Calculated properties

Q: What does DFT (PBE) give for a neutral In-on-Bi antisite in In5Bi (R-3m) (24-atom cell)?
A: The density of electronic states g(E) within roughly 0.4 eV on either side of the Fermi level is 0.422 states/eV per atom.

Q: What does DFT (PBE) give for cubic Co4LuY (F-43m, #216)?
A: The density of electronic states g(E) within roughly 0.4 eV on either side of the Fermi level is 1.175 states/eV per atom, the spin polarization near E_F is -53.97 % and the highest spin magnetic moment among all atomic sites is 1.116 Bohr magnetons.

Q: What does DFT (PBEsol) give for C substituting for N in delta′-Ti2N (I41/amd) (10% C)?
A: The density of electronic states g(E) within roughly 0.4 eV on either side of the Fermi level is 0.478 states/eV per atom.

Task: estimate the r2SCAN meta-GGA result for N substituting for C (site 4 of 5) in Al4HfZrC5 (R3m) (20% N).
Answer: density of electronic states g(E) within roughly 0.4 eV on either side of the Fermi level 0.079 states/eV per atom